interface of ZnₓCd₁₋ₓTe (x = 0.0625) with InSb on a (110) InSb substrate
functional: HSE06+SOC
band offset VBM(Zn₀.₀₆₂₅Cd₀.₉₃₇₅Te) − VBM(InSb): -0.702 eV
calculated E_g(Zn₀.₀₆₂₅Cd₀.₉₃₇₅Te): 1.26 eV
calculated E_g(InSb): 0.0771 eV